Computed values

crystal  system  functional  ionisation energy [eV]
boron phosphide  (110) thin film, about 10 Å thick, with As for the outermost P  LAK  5.49